Simulation summary

the gas-phase reaction NiI2 + H2 → NiHI + HI was studied in CCSD(T)//PBE0-D3(BJ) (remark: not checked against measurements; the program warned about an electronic state; a large T1 diagnostic), where its heat of reaction at 298 K (ΔH, negative if exothermic) equals 140.2 kJ mol⁻¹.
monoclinic (P21/c) ZrO2 with Gd on 6.25% of the cation sites, Ce on 3.12% of the cation sites and compensating vacancies on 1.56% of the O sites (stress-free, one quasi-random Zr29Gd2CeO63 cell) was studied in HSE06 on r2SCAN+rVV10 geometries (remark: not checked against measurements), where its energy above the polar orthorhombic phase (Pca2_1) equals -37.8 meV per formula unit.
Interstitial Li in zinc-blende GeSi in F-43m (ordered model, charge +1, no free-carrier scattering, 1e20 defects/cm³) was studied in r2SCAN + T-matrix and Boltzmann transport (remark: this method missed its lab check on dopants that give free carriers; the real, disordered material conducts heat much less well), where its lattice thermal conductivity reduction at room temperature equals 16 % and its thermal resistivity increment ΔW (300 K) equals 1.5 m K/kW.
CH₃C/C54-TiSi₂(131) (Si/Ti-terminated, axis convention a < b < c) was studied in rev-vdW-DF2 (remark: this method missed its lab check), where its formation energy w.r.t. CH₄(g) + H₂(g) equals 1.32 eV.
the gas-phase reaction Fe(C4H6)(CO)3 → Fe(C4H6)(CO)2 + CO (C4H6: butadiene) was studied in ωB97M(2)//PBE0-D3(BJ) (remark: this method missed its lab check; far from the other functionals; a ground state's spin is unsure), where its reaction enthalpy for bond cleavage at 298 K equals 325.1 kJ mol⁻¹.
Within ωB97M-V//ωB97X-D3(BJ), gaseous Pd(allyl)2 (name: bis(allyl)palladium) (remark: the ion is at best metastable) is found to have a carbon 2p content of the orbital containing the added electron in the relaxed negative ion of 72 %, a palladium 4d content of the orbital containing the added electron in the relaxed negative ion of 23 %, an excess-electron orbital weight outside the occupied free-atom shells (relaxed anion) of 4 % and a r.m.s. radius of the attached electron's orbital in the geometry-optimised anion of 2.5 Å.
Within r2SCAN, an H atom (neighbours Zn at 1.77 Å (which has 4 O), Zn at 2.02 Å (4 O), In at 2.41 Å (5 O); nearest O at 2.36 and 2.50 Å) at interstitial H (charge 0; as H on metal; nearest metals Zn at 1.8 Å, Zn at 2.0 Å, In at 2.4 Å, Zn at 2.6 Å and In at 3.0 Å) in amorphous oxide with a metal composition of In:Ga:Zn = 1:1:4 (remark: a learned potential made the glass; the structure isn't a minimum in HSE06; this form is never the stable one in HSE06) is found to have an isotropic part of the ¹H hyperfine tensor of 588 MHz, a smallest-magnitude principal value of the ¹H hyperfine tensor of 586 MHz, a principal ¹H hyperfine coupling constant of intermediate magnitude of 588 MHz and a largest-magnitude principal value of the ¹H hyperfine tensor of 590 MHz.
Within scalar-relativistic r2SCAN, a free pair of neutral strontium and mercury atoms (lowest-energy electronic state found) is found to have a HOMO level at 1.4 Å separation of -3.22 eV, a HOMO level at 1.5 Å separation of -3.07 eV, a HOMO level at 1.6 Å separation of -2.92 eV, a HOMO level at 1.8 Å separation of -3.24 eV, a HOMO level at 2 Å separation of -3.16 eV and a HOMO level at 2.2 Å separation of -2.96 eV.
Within HSE06 on r2SCAN geometries, an H atom (neighbours Ga at 1.68 Å (which has 4 O), In at 2.03 Å (5 O); nearest O at 2.43 and 2.51 Å) at an O vacancy holding one H (charge +1; as H on metal; the missing O was bonded to 3 In and 1 Ga; nearest metals Ga at 1.9 Å, In at 2.3 Å, In at 2.4 Å, In at 2.5 Å and In at 3.0 Å) in amorphous InGaZnO₄ with a low mass density of 5.53 g cm⁻³ (remark: such values missed their lab check, which had only other elements; a learned potential made the glass) is found to have a ²H quadrupole coupling C_Q (eQV_zz/h) of 0.045 MHz and a quadrupolar asymmetry of 0.66.
Within transition-state theory on rev-vdW-DF2//r2SCAN+rVV10, the reaction Cl* + H* → HCl(g) (recombinative desorption; both atoms leave one Ge atom) with both atoms from the first of two neighbouring top atoms that aren't dimerised (GeH-Cl and SnH-H) on Ge(001)-(2×1):H surface, apart from the reacting sites (2.56 nm² simulation cell) (remark: r2SCAN+rVV10 missed its lab check on barriers) is found to have a log10 of the rate constant in s⁻¹ at 300 °C of -0.2, a log10 of the rate constant in s⁻¹ at 400 °C of 1.9 and a log10 of the rate constant in s⁻¹ at 500 °C of 3.5.
solid Y(C5HMe4)3 (C5HMe4 has SMILES Cc1c(C)c(C)[cH-]c1C) (molecular crystal, space group R-3, 2 formula units per primitive cell) was studied in r2SCAN-D4//rev-vdW-DF2 (remark: the same calculation in rev-vdW-DF2 missed its lab check on differences between like compounds; melting and decomposition are ignored; this method overstates metal-organics' vapor pressures, on average over tenfold), where its decimal logarithm of the saturated vapour pressure in Pa at 25 °C equals -5.2, its decimal logarithm of the saturated vapour pressure in Pa at 200 °C equals 3.0, its decimal logarithm of the saturated vapour pressure in Pa at 250 °C equals 4.4, its decimal logarithm of the saturated vapour pressure in Pa at 300 °C equals 5.4 and its temperature for a sublimation pressure of 1 Torr equals 444 K.
the gas-phase dissociative ionization e⁻ + Hdmamp → dmamp⁺ (rearranged) + H + 2 e⁻ (parent molecule: 1-dimethylamino-2-methyl-2-propanol, dmamp: 1-dimethylamino-2-methyl-2-propoxyl radical) was studied in B2GP-PLYP-D3(BJ)//ωB97X-D3(BJ) (remark: this method's mean absolute error is over its lab check's limit), where its thermodynamic threshold energy at 0 K equals 9.00 eV.
Within r2SCAN, an O atom (neighbours Zn at 2.00 Å (which has 4 O), Zn at 2.03 Å (4 O), In at 2.08 Å (4 O), In at 2.20 Å (5 O); 2.93 Å from the defect) at an O vacancy (charge 0; the missing O was bonded to 2 In and 2 Zn; nearest metals Zn at 1.8 Å, In at 1.9 Å, Zn at 2.2 Å, In at 2.5 Å and In at 2.9 Å) in amorphous oxide with a metal composition of In:Ga:Zn = 2:1:2 (remark: not checked against measurements; a learned potential made the glass; it may ionize in a larger cell; with the core hole its sign may differ) is found to have a ΔE_B(O 1s, initial state) with respect to the pristine-film O average of 0.71 eV and an initial-state oxygen 1s core-electron binding energy minus that of the same atom without the defect of 0.40 eV.
Within r2SCAN ΔSCF, the metal atom (of those within 4 Å) whose 1s level changes most at interstitial H (charge +1) in amorphous ternary oxide containing gallium and zinc in a mole ratio of 5 to 1 (remark: not checked against measurements; a learned potential made the glass; some sites include a lasting rearrangement of the glass) is found to have a Ga 2p XPS BE shift variability between sites where the probed atom is Ga (1 SD, n = 4) of 0.27 eV and a Zn 2p XPS BE shift variability between sites where the probed atom is Zn (1 SD, n = 4) of 0.71 eV.
Zn solute atom at an Al lattice site, coherent TB on (111), in Al in Fm3̄m was studied in RPBE on rescaled r2SCAN geometries (VASP) (remark: not checked against measurements), where its segregation energy at the site closest to the fault plane (negative = bound) equals 0.002 eV and its segregation energy at the lowest-energy site near the fault (negative = bound) equals -0.007 eV.
Within RPBE//rev-vdW-DF2, the reaction MoH2Cp2* → MoH2(cyclo[CCHCHCHCH])(Cp)* + H* on Mo(110) precovered with 11.4 O per nm² (periodic surface cell of 1.75 square nanometres) (remark: the layer has a lower arrangement that the search missed; the barrier may be far too high, as the path may not begin at the reactant's lowest pose; the layer rearranges into a higher form than its reference, and a lower one may exist; it binds differently on the clean surface) is found to have a change in apparent activation energy relative to the clean surface, both measured from the gas phase of 2.99 eV.
Within scalar-relativistic CCSD(T), a free pair of neutral phosphorus and zirconium atoms (lowest-lying state found, measured from the free-atom dissociation limit) (remark: not checked against measurements) is found to have an E_int at R = 2 Å of -3.102 eV.
Al₀.₆₇Sc₀.₃₃N:Mg,Hf (8.33 and 8.33 cat%, respectively), layered hexagonal structure with the layers fixed flat (zero pressure, one Al₂₄Sc₁₆Hf₄Mg₄N₄₈ SQS) was studied in r2SCAN+rVV10 (remark: not checked against measurements), where its unit-cell dimension a equals 3.488 Å and its cell length c equals 4.354 Å.
An O atom (neighbours Ga at 1.87 Å (which has 5 O), Ga at 1.89 Å (5 O), In at 2.07 Å (5 O); 3.64 Å from the defect) at an O vacancy (charge +2; the missing O was bonded to 3 In; nearest metals In at 1.9 Å, In at 2.3 Å, In at 2.4 Å, In at 3.1 Å and Ga at 3.2 Å) in amorphous In-Ga oxide (In:Ga = 1:1) was studied in r2SCAN (remark: not checked against measurements; a learned potential made the glass; without the cell's charged background, about 0.2 eV higher per unit of positive charge; with the core hole its sign may differ), where its ΔE_B(O 1s, initial state) with respect to the pristine-film O average equals -0.52 eV and its initial-state oxygen 1s core-electron binding energy minus that of the same atom without the defect equals -0.73 eV.
Within r2SCAN+rVV10, a B atom (in BCl2; bonded to 2 Cl, and to Si of the surface) of the adsorbed product of the step Si-H* + BCl3 → Si-BCl2* + HCl on dimerized Si(100) (2×1) with a monolayer of H, one on each dimer atom (coverage = 0.85/nm2) (remark: the product may have lower forms) is found to have a bond distance R(B–Cl) of 1.75 Å, a bond length between adsorbate B and surface Si of 2.00 Å and a height above the topmost non-hydrogen atom of the adsorbate-free surface of 1.9 Å.
A Ga atom (neighbours O at 1.86, 1.88, 1.91, 2.02 and 2.06 Å; nearest metal Ga at 2.90 Å; 4.49 Å from the defect) at an O vacancy holding one H (charge 0; as H on metal; the missing O was bonded to 3 Ga; nearest metals Ga at 1.4 Å, Ga at 1.8 Å, Ga at 2.6 Å, Ga at 3.4 Å and Ga at 3.5 Å) in Ga₂O₃ (amorphous) was studied in r2SCAN (remark: a learned potential made the glass; this form is never the stable one in HSE06), where its local s spin magnetization inside the PAW sphere equals 0.002 electrons, its p-projected spin density integrated over the atomic PAW sphere equals 0.003 electrons and its d-orbital spin population in the atom's PAW sphere equals 0.002 electrons.
Within transition-state theory on rev-vdW-DF2//r2SCAN+rVV10, trimethylaluminium adsorbed on a full inhibitor layer of (dimethylamino)trimethylsilane (bound by SiMe3(NMe2) → SiC5H14N* + ½ H2; 2.0 per nm²), less one molecule per cell, on clean (110) surface of tungsten (1.48 nm² periodic slab model) (remark: not checked against measurements; with estimated vibrations) is found to have an Arrhenius activation energy for molecular desorption (250 °C) of 1.87 eV, a decadic logarithm of the molecular desorption rate constant in s⁻¹ at 150 °C of -3.0, a decadic logarithm of the molecular desorption rate constant in s⁻¹ at 250 °C of 1.2 and a decadic logarithm of the molecular desorption rate constant in s⁻¹ at 350 °C of 4.1.
Within binary-encounter-Bethe (BEB) theory on Hartree-Fock orbitals with an ωB97M-V threshold, gaseous BCl(NMe2) (name: chloro(dimethylamido)boron) (remark: not checked against measurements) is found to have a total ionization cross section at an incident electron energy of 50 eV of 11.6 Å², a total ionization cross section at an incident electron energy of 70 eV of 12.3 Å², a total ionization cross section at an incident electron energy of 100 eV of 12.0 Å², a total ionization cross section at an incident electron energy of 200 eV of 9.46 Å², a total ionization cross section at an incident electron energy of 500 eV of 5.52 Å² and a total ionization cross section at an incident electron energy of 1000 eV of 3.34 Å².
the Langmuir–Hinshelwood step cyclo[C(CC)CHCHC(CH₂)CHCH](a) + O(a) → cyclo[C(CC)CHCHC(CH)CHCH](a) + OH(a) over Ru(0001) was studied in RPBE//rev-vdW-DF2, where its E_TS − E_IS, with the reactants adsorbed separately as the initial state equals 1.64 eV.